Task: estimate the rev-vdW-DF2 on r2SCAN+rVV10 geometries result for one triplet O2 molecule in Si36F8O68 model of FSG (SiOF) containing 7 atom % F (most favorable site in one cell, center to nearest glass atom 3.02 Å before insertion, shortest contact after insertion 3.02 Å for O–F) (remark: not checked against measurements; the glass is a bond-switching model; the search can miss sites where the gas takes an electron or reacts).
Answer: solution energy (from the free gas, negative if bound) -0.26 eV

Q: What does DD-PBE0 on r2SCAN geometries give for an extra Al atom in fluorosilicate glass (SiOF) with 7% F (charge state +1, E_F at midgap, averaged over the lowest-energy site of each cell) (remark: not checked against measurements; the glass is a bond-switching model)?
A: The solution energy (against a free Al atom) is -2.64 eV.

Q: What does PBEsol on r2SCAN geometries give for Ti on Ni's site in NiSi (space group Pnma) (rich limits set by the pure elements or spontaneous vacancies, ignoring other compounds) (remark: not checked against measurements)?
A: The solution energy (Ni-rich, Ti from bulk Ti) is 1.43 eV and the solution energy (Si-rich, Ti from bulk Ti) is 0.25 eV.

Task: estimate the r2SCAN on r2SCAN+rVV10 geometries result for one CH4 molecule in densified amorphous SiO2 (at one cell's lowest site, centred 2.84 Å from the nearest atom of the undisturbed glass, closest contact H to O 2.25 Å) (remark: not checked against measurements; the glass is a bond-switching model).
Answer: solution energy (from the free gas, negative if bound) 0.44 eV

Task: estimate the RPBE on r2SCAN geometries result for Ru on C's site in ZrC (space group Fm-3m) (remark: not checked against measurements).
Answer: solution energy (against bulk Ru and diamond) 6.06 eV

Q: What does r2SCAN+rVV10 give for one HF molecule in organosilicate glass (SiCOH) with one methyl group to each Si (modelled as Si22C22O33H66) (at one cell's lowest site, centred 2.61 Å from the nearest atom of the undisturbed glass, closest contact H to O 1.70 Å) (remark: not checked against measurements; the glass is a bond-switching model)?
A: The solution energy (from the free gas, negative if bound) is -0.58 eV and the zero-point correction to the solution energy is 0.07 eV.

Task: estimate the r2SCAN meta-GGA result for Cu on Ti's site in TiAl3 (space group I4/mmm) (remark: not checked against measurements).
Answer: solution energy (against bulk Cu and bulk Ti) 2.15 eV

Q: What does HSE06 on r2SCAN geometries give for interstitial Ga in amorphous Al2O3 (charge state q = 0, lowest-energy site per supercell, averaged over supercells) (remark: not checked against measurements; a learned potential made the glass; charge or spin leaves the guest in some cells; an electronic state is unsure)?
A: The solution energy (against a free Ga atom) is 0.05 eV.

Task: estimate the r2SCAN meta-GGA result for a magnesium dopant on a tantalum site in TaSi2 (space group P6222) (element-rich limits at μ_i = μ_i(pure element) or where a vacancy formation energy reaches zero, other compounds neglected) (remark: not checked against measurements).
Answer: solution energy (Ta-rich, Mg from bulk Mg) 2.79 eV and solution energy (Si-rich, Mg from bulk Mg) 1.41 eV

Q: What does PBEsol on r2SCAN geometries give for a copper dopant on a nitrogen site in Ta4N3 (space group I4/mmm) (ordered alloy, most stable of the symmetry-inequivalent sites) (remark: not checked against measurements)?
A: The solution energy (against bulk Cu and N2) is 5.90 eV.

Q: What does r2SCAN meta-GGA give for an additional Ga atom in organosilicate glass (SiCOH) with a 25% fraction of CH2 bridging groups (charge state +2, E_F at midgap, averaged over the lowest-energy site of each cell) (remark: not checked against measurements; the glass is a bond-switching model)?
A: The solution energy (against bulk Ga) is 5.27 eV and the solution energy (against a free Ga atom) is 2.43 eV.

Q: What does PBEsol on r2SCAN geometries give for a lithium dopant on a silicon site in WSi2 (space group I4/mmm) (element-rich limits at μ_i = μ_i(pure element) or where a vacancy formation energy reaches zero, other compounds neglected) (remark: not checked against measurements; may not be converged with the cell's size)?
A: The solution energy (W-rich, Li from bulk Li) is 0.26 eV and the solution energy (Si-rich, Li from bulk Li) is 0.93 eV.